DFT results

At the GGA-PBEsol level, a neutral Al vacancy (site 5 of 6) in ScGaAl6N8 (Pm) (32-atom cell) (remark: doubtful: the moment doesn't fit the electron count, so bands are partly filled on this k-mesh) shows a calculated largest eigenvalue gap in the neighborhood of the Fermi level of 2.332 eV and a calculated occupied-unoccupied gap of 0.000 eV.

At the HSEsol level, the point defect Hf_{i}[0] in Hf3Se3Te5Zr (P3m1, trigonal) (48-atom host supercell) shows a near-Fermi-level density of states (DOS, window half-width ≈ 0.4 eV) of 0.227 states/eV per atom.

According to r²SCAN, BaSrPBr (R3m) has a calculated Eg of 1.7 eV.

At the r²SCAN level, the (110) surface of Cr3Si4 (I4/mmm) (4.3 Å film) shows an average nearest-neighbor distance of 2.354 angstrom, a slab thickness between the outermost nuclei of 2.401 angstrom and a smallest interatomic separation of 2.136 angstrom.

At the LDA level, the point defect Ca_{Ru}[0] in Ca2RuZn3 (R-3m, rhombohedral) (24-atom host supercell) shows a near-Fermi-level density of states (DOS, window half-width ≈ 0.4 eV) of 0.566 states/eV per atom.

At the GGA-PBEsol level, GeMn2Nb (Ama2, orthorhombic) shows a polycrystalline P-wave velocity of 6.376 km s⁻¹, a shear sound speed (polycrystalline) of 3.308 km s⁻¹ and a θD from the mean sound velocity of 470.1 K.

According to GGA-PBEsol, As4Ga4InP(010) surface (Imm2, orthorhombic) (d_slab = 4.0 Å) has an IP of 5.0 eV.

According to GGA-PBEsol, Ba3Fe2O8 (R-3m) (remark: doubtful: the average over energy may be far from the value at the Fermi level itself, and can even change the other way) has a near-Fermi-level density of states (DOS, window half-width ≈ 0.4 eV) of 0.669 states/eV per atom.

According to r²SCAN+D3(BJ)-ATM, a neutral Se vacancy (site 1 of 3) in a sheet of HfZrSSe3 (48-atom cell) (remark: doubtful: the moment doesn't fit the electron count, so bands are partly filled on this k-mesh) has a total spin moment ms of the cell of 1.008 μB and a maximum local spin moment of 0.068 μB.

At the LDA level, Al9Pd2Sr3 (Immm, orthorhombic) (remark: doubtful: it includes the strain energy of another functional's geometry) shows a ΔHf of -0.5 eV/atom.

At the r²SCAN+SOC level, C2Ge2Nb3Ti (P3m1, trigonal) shows a near-Fermi-level density of states (DOS, window half-width ≈ 0.4 eV) of 0.445 states/eV per atom.

According to GGA-PBEsol, the point defect Al_{Ni} in NiTi3 (Imm2, orthorhombic) (20% Al substitution) has a near-Fermi-level density of states (DOS, window half-width ≈ 0.4 eV) of 1.185 states/eV per atom.

At the BEEF-vdW level, MgPd5Zn2 (I4/mmm) shows a near-Fermi-level density of states (DOS, window half-width ≈ 0.2 eV) of 0.215 states/eV per atom.

At the PBEsol+D3 level, tin dioxide(001) surface (Pnma, orthorhombic) (d_slab = 5.6 Å) shows a calculated Eg of 1.6 eV. Experiment gives bulk SnO2 (P42/mnm) a band gap of 3.47 eV (298 K).

According to GGA-PBEsol, Ag2Cu5 (I4/mmm, tetragonal) has an atomic volume of 13 A^3/atom.

At the GW (G0W0@r²SCAN) level, Te substituting for Se in Mg6S5Se (C2/m) (1 in 6) shows a calculated largest eigenvalue gap in the neighborhood of the Fermi level of 3.886 eV and a calculated occupied-unoccupied gap of 3.886 eV.

At the rVV10 level, a neutral Ga vacancy (site 2 of 3) in InGa3Te3S (P3m1) (32-atom cell, from the pure elements) (remark: doubtful) shows a defect formation energy of 1.9 eV.

According to GGA-PBEsol, AgInNi3 (C2/m, monoclinic) has an a of 12.28 angstrom, a b of 4.897 angstrom, a unit-cell parameter c of 4.657 angstrom, a ρ of 9.715 g/cm3, an average nearest-neighbor distance of 2.499 angstrom and a conventional unit cell angle β of 103.1 degrees.

At the GGA-PBEsol level, Mn3NaO6 (C2/m, monoclinic) shows a smallest interatomic separation of 1.902 angstrom.

At the GGA-PBEsol level, AsCoNi (F-43m, cubic) shows a stiffness matrix element C44 of 76.93 GPa and a Poisson's ratio from the Hill-averaged bulk and shear moduli of 0.396.

According to rVV10, FeNiTe (P-3m1, trigonal) (remark: without LO-TO splitting) has a highest Γ-point phonon frequency of 251 cm⁻¹.

According to GGA-PBEsol, the point defect Ta_{Ni}[0] in Al5Ni2TaTi2 (P4/mbm, tetragonal) (40-atom cell, chemical potentials of the pure elements) has a defect formation energy of 2.7 eV.

According to HSE, Cd5Hg2MgSe8 (Cm, monoclinic) has a mh* (harmonic average over directions) of 0.230 mₑ and an enthalpy of mixing ΔH_mix from the R3m end members Cd3HgSe4 and Mg3HgSe4 of 0.630 meV per atom.

At the HISS level, AlFeLa2O6(100) surface (I4/m, tetragonal) (d_slab = 10.8 Å) (remark: not the ground state) shows an EA of 2.9 eV.

According to PET-OMat-S (machine-learned potential), the point defect Ga_{B} (site 3 of 3) in AlB6N7 (C2, monoclinic) (1/24 substitution) has an energy of substitution of 3.3 eV.

At the rVV10 level, Rh2SiTi(100) surface (I4/mmm, tetragonal) (d_slab = 7.8 Å) (remark: doubtful: it includes the strain energy of another functional's geometry) shows a γ_surf of 2.2 J/m².

According to HISS, Ge2K2O7Pb2(10-10) surface (P-3, trigonal) (d_slab = 15.0 Å) has a calculated Eg of 4.2 eV.

According to r²SCAN+rVV10, InIr2Ti(110) surface (P4/mmm, tetragonal) (d_slab = 6.3 Å) has a γ_surf of 2.3 J/m².

At the HSE level, the (001) surface of TaPt2 (Pnma) (4.3 Å film) shows a near-Fermi-level density of states (DOS, window half-width ≈ 0.2 eV) of 0.335 states/eV per atom.

At the r²SCAN level, MgNi4P2(11-20) surface (R-3m, rhombohedral) (d_slab = 3.8 Å) shows a γ_surf of 1.5 J/m².

At the r²SCAN level, CTaTi(11-20) surface (P3m1, trigonal) (d_slab = 6.1 Å) shows a workfunction of 3.3 eV.

At the r²SCAN+rVV10 level, B substituting for Si in Mg2SiO4 (P-3m1) (1 in 6) shows a total spin moment ms of the cell of 1 μB and a maximum local spin moment of 0.251 μB.